At the PBEsol level, Mg4SeO3 [Pm-3m] shows a one-third of the trace of the high-frequency dielectric tensor of 4.199, a polarization-averaged long-wavelength refractive index of 2.049 and an extraordinary minus ordinary refractive index of 0.000.
At the r²SCAN level, Cu2CdHfSe2Te2 [Fmm2] (remark: doubtful) shows a one-third of the trace of the high-frequency dielectric tensor of 9.039 and a polarization-averaged long-wavelength refractive index of 3.006.